Simulation summary

Task: estimate the r²SCAN+rVV10 result for the band of the Zr-O stretch of OH bonded to Zr (one mode per cell) at the reacting site after the step Zr-O-H* + Hf(NMe2)4 → Zr-O-Hf(NMe2)3* + HNMe2 (earlier: ZrCl4 binds at O-H and loses Cl as HCl, then H2O replaces the grafted group's Cl with OH, releasing HCl (three times)) on hydroxylated α-cristobalite SiO2(101) (single silanols, 4.9 OH/nm²) (1.6 nm² surface cell) (remark: the product may have lower forms).
Answer: mean length of the stretching bonds 2.000 Å and Cartesian force constant between the bond's two atoms (along the bond) 16.0 eV/Å²